DFT results

We ran transition-state theory on RPBE with rev-vdW-DF2's prefactor on a single C adatom on bare RuAl(110) (remark: the same calculation in r2SCAN+rVV10 missed its lab check on barriers) and found that its hopping rate per path in the easiest direction at 25 °C is 2.3e-15 s⁻¹, its hopping rate per path in the easiest direction at 100 °C is 6.9e-10 s⁻¹, its hopping rate per path in the easiest direction at 250 °C is 0.0012 s⁻¹ and its hopping rate per path in the easiest direction at 400 °C is 3.6 s⁻¹.